PBEsol on r²SCAN+rVV10 geometries predicts that a free-standing (111) film of 6 cation layers cut from polar orthorhombic (Pca21) Hf0.5Zr0.5O2 (polar axis c, Hf and Zr in alternate planes, with 1 × (OH⁻ added on the positive face and H⁺ added on the negative face), doped with 1 La for Hf and 1 interstitial H per 45 Å² cell, dopants in the outermost cation layer at the polarization's positive face) (remark: not checked against measurements; sensitive to the arrangement of H) has a change in vacuum-level offset upon doping (positive-polarization face minus negative-polarization face) of -0.70 eV. LDA on r²SCAN+rVV10 geometries predicts that a free-standing (001) film of 6 cation layers cut from polar orthorhombic (Pca21) Hf0.5Zr0.5O2 (polar axis c, Hf and Zr in alternate planes, 1×2 cell, with 2 × (OH⁻ added on the positive face and H⁺ added on the negative face), doped with 1 Zn for Hf and 1 O vacancy per 53 Å² cell, dopants in the middle layers) (remark: not checked against measurements; the doped film is only metastable; includes a rearrangement of a face; sensitive to the arrangement of H; its sign can depend on which middle layer the dopants took) has a change in vacuum-level offset upon doping (positive-polarization face minus negative-polarization face) of -0.36 eV. LDA on r²SCAN+rVV10 geometries predicts that an isolated AlN(0001) slab of 7 cation planes built from the P6_3mc wurtzite phase (2×2 slab, 3 OH⁻ on the positive face and 3 H⁺ on the negative face, 1 In on the Al sublattice per 33 Å² cell, in the outermost cation layer next to the H⁺-covered face) (remark: not checked against measurements; sensitive to the arrangement of H) has a change in vacuum-level offset upon doping (positive-polarization face minus negative-polarization face) of 0.00 eV. LDA on r²SCAN+rVV10 geometries gives a free-standing (101) film of 6 cation layers cut from tetragonal (P42/nmc) Hf0.5Zr0.5O2 (indexed on a 3.6 × 3.6 × 5.2 Å cell, Hf and Zr in alternate planes, with 2 H2O taken up on each face, doped with 1 Si for Hf per 45 Å² cell, dopants in the middle layers) (remark: not checked against measurements; sensitive to the arrangement of H; its sign can depend on which middle layer the dopants took) a change with doping in E$_{vac}$(high) − E$_{vac}$(low), with high and low denoting the faces as ranked before doping of -0.07 eV. LDA on r²SCAN+rVV10 geometries gives a freestanding (111)-oriented HfO$_2$ thin film 6 cation layers thick, cut from the ferroelectric orthorhombic Pca2_1 phase (polar axis along c, 1×2 supercell (90 Å²) with 2 OH⁻ adsorbed on the positive surface and 2 H⁺ on the negative, 1 Si substituting for Hf in the negative surface's outermost cation layer) (remark: not checked against measurements; sensitive to the arrangement of H) a change in vacuum-level offset upon doping (positive-polarization face minus negative-polarization face) of -0.28 eV. r²SCAN+rVV10 predicts that a freestanding (001)-oriented ZrO$_2$ thin film 6 cation layers thick, cut from the ferroelectric orthorhombic Pca2_1 phase (c-axis polarization, 1×2 cell (53 Å²) containing 1 O vacancy and 2 Gd in place of Zr, the dopants in the outermost cation plane on the P+ side, with 2 OH⁻ adsorbed on P+ and 2 H⁺ on P−) (remark: not checked against measurements; includes a lasting rearrangement of the host; sensitive to the arrangement of H) has a change in vacuum-level offset upon doping (positive-polarization face minus negative-polarization face) of 0.10 eV. LDA on r²SCAN+rVV10 geometries predicts that a free-standing ($\bar{1}$11) slab of monoclinic (P21/c) HfO$_2$ with 6 cation layers (2 H$_2$O adsorbed per face, 2 La for Hf and 1 O vacancy per 44 Å² cell, dopants in the second cation layer) (remark: not checked against measurements; sensitive to the arrangement of H) has a change in vacuum-level offset upon doping (face nearer the dopants minus far face) of -0.36 eV.